r²SCAN gives La3Rh2Ir7 (R-3m, no. 166) a closest Rh–Ir contact distance of 2.62 Å, a closest Ir–Ir contact distance of 2.65 Å, a closest La–Rh contact distance of 3.10 Å and a closest La–Ir contact distance of 3.11 Å.
r²SCAN+rVV10 gives C7H6BrN5 (P-1, no. 2) a closest C–H contact distance of 1.08 Å, a closest N–N contact distance of 1.31 Å, a closest C–N contact distance of 1.33 Å, a closest C–C contact distance of 1.38 Å and a closest C–Br contact distance of 1.89 Å.
r²SCAN+rVV10 gives Na2CeYTe4 (P2/m, no. 10) a closest Y–Te contact distance of 3.10 Å, a closest Ce–Te contact distance of 3.18 Å and a closest Na–Te contact distance of 3.19 Å.
r²SCAN gives La7YCo3 (P3m1, no. 156) a closest La–Co contact distance of 2.70 Å and a closest Y–Co contact distance of 2.71 Å.
r²SCAN predicts that Cs2AuH5 (I4mm, no. 107) has a closest Au–H contact distance of 1.64 Å and a closest Cs–H contact distance of 3.15 Å.
r²SCAN predicts that YSc15Zr4 (P4/mmm) has a closest Sc–Zr contact distance of 3.18 Å, a closest Sc–Sc contact distance of 3.19 Å and a closest Y–Sc contact distance of 3.31 Å.
r²SCAN gives RhCu14Zn (Amm2, no. 38) a closest Cu–Cu contact distance of 2.52 Å and a closest Rh–Zn contact distance of 2.54 Å.
r²SCAN predicts that YSc2 (Cm, no. 8) has a closest Y–Sc contact distance of 3.33 Å and a closest Sc–Sc contact distance of 3.34 Å.
r²SCAN+rVV10 predicts that RbNaZnTe2 (C2/c, no. 15) has a closest Zn–Te contact distance of 2.66 Å, a closest Na–Te contact distance of 3.02 Å and a closest Rb–Te contact distance of 3.63 Å.
r²SCAN+rVV10 predicts that AgAuSb4 (P2/m) has a closest Au–Sb contact distance of 2.83 Å and a closest Ag–Sb contact distance of 2.89 Å.
r²SCAN predicts that YAl2Ge2 (P-3m1) has a closest Al–Ge contact distance of 2.52 Å and a closest Y–Ge contact distance of 3.00 Å.
r²SCAN+rVV10 predicts that Na3Sr2EuBiSb2 (Amm2) has a closest Na–Bi contact distance of 3.14 Å, a closest Na–Sb contact distance of 3.15 Å, a closest Eu–Bi contact distance of 3.42 Å and a closest Sr–Sb contact distance of 3.46 Å.
r²SCAN predicts that thiospinel MgTi2S4 has a closest Mg–S contact distance of 2.40 Å and a closest Ti–S contact distance of 2.50 Å.
r²SCAN+rVV10 predicts that Fr3TlO2 (P21/m, no. 11) has a closest Tl–O contact distance of 2.22 Å and a closest Fr–O contact distance of 2.90 Å.
r²SCAN+rVV10 gives Ba2In2Sb2P (P-1, no. 2) a closest In–P contact distance of 2.58 Å, a closest In–Sb contact distance of 2.98 Å and a closest Ba–P contact distance of 3.13 Å.
r²SCAN+rVV10 gives Ag2GaCl6 (C2/c, no. 15) a closest Ga–Cl contact distance of 2.16 Å and a closest Ag–Cl contact distance of 2.53 Å.
r²SCAN predicts that Ba2BiAmO6 (C2/m) has a closest Am–O contact distance of 2.15 Å, a closest Bi–O contact distance of 2.30 Å and a closest Ba–O contact distance of 2.70 Å.
r²SCAN gives HfNb2Al (P21/m, no. 11) a closest Nb–Al contact distance of 2.77 Å, a closest Nb–Nb contact distance of 2.77 Å and a closest Hf–Al contact distance of 2.85 Å.
r²SCAN gives Cu6AuGe2 (Immm, no. 71) a closest Cu–Cu contact distance of 2.40 Å, a closest Cu–Ge contact distance of 2.48 Å and a closest Cu–Au contact distance of 2.70 Å.
r²SCAN gives La2NiGa3 (Cm, no. 8) a closest Ni–Ga contact distance of 2.49 Å, a closest Ga–Ga contact distance of 2.69 Å and a closest La–Ga contact distance of 3.07 Å.
r²SCAN predicts that AuIn8Bi2 (C2/m, no. 12) has a closest Au–In contact distance of 2.78 Å, a closest In–In contact distance of 2.98 Å and a closest In–Bi contact distance of 3.13 Å.
r²SCAN+rVV10 predicts that NaCaBr2Cl (Cmcm, no. 63) has a closest Ca–Cl contact distance of 2.74 Å, a closest Na–Cl contact distance of 2.81 Å and a closest Ca–Br contact distance of 2.87 Å.
r²SCAN+rVV10 predicts that C14H8Cl4N2OS (P-1, no. 2) has a closest C–Cl contact distance of 1.72 Å.
r²SCAN predicts that Pd7In (Fm-3m, no. 225) has a closest Pd–In contact distance of 2.79 Å and a closest Pd–Pd contact distance of 2.79 Å.